Computed values

ZB InAs, Re atom occupying an In lattice site (Re(In)) by r2SCAN+rVV10 => shortest Re–As bond length, q = +2 2.40 angstrom, off-center displacement of Re (charge state +2) 0.05 angstrom, shortest Re–As bond length, q = +1 2.41 angstrom, off-center displacement of Re (charge state +1) 0.04 angstrom, shortest Re–As bond length, q = 0 2.41 angstrom, off-center displacement of Re (charge state 0) 0.03 angstrom